First-principles data

Mn4Al11 (P-1), (001) surface, slab: large
functional: r2SCAN meta-GGA
adsorption energy of F by r2SCAN: -1.513 eV

K2Ag2GeSe4 (Fddd)
functional: r2SCAN+rVV10
calculated band gap: 1.49 eV
experiment: K2Ag2GeSe4 (orthorhombic): band gap = 2.0 eV

TeSe2 (C2)
functional: r2SCAN+rVV10
bulk modulus: 22 GPa

CaCeGe2 (Cmcm)
functional: r2SCAN+rVV10
formation energy: -0.80 eV per atom

AgInSiSe4 (I-4)
functional: HSE06 hybrid DFT
calculated band gap: 2.26 eV

ZnMnF6 (R-3)
functional: r2SCAN+U
volume: 11.7 Å³ per atom

Sc2ZrO5 (Pnma)
functional: r2SCAN meta-GGA
shear modulus: 47 GPa
Young's modulus: 124 GPa

CuSiPSe (R3m)
functional: r2SCAN+rVV10
volume: 19.0 Å³ per atom